formula	symmetry	functional	result
Li<sub>3</sub>YS<sub>3</sub>	R-3	DFT (r2SCAN)	hole effective mass m<sub>h</sub>* in the (001) plane 2.3 m0; c-axis hole effective mass 0.43 m0
Li<sub>3</sub>PuCl<sub>7</sub>	Cm	r²SCAN+rVV10	hole mass 18° off the ab-plane normal 0.85 m0; hole effective mass along b 2.7 m0; m<sub>h</sub>* (18° from a) 6.9 m0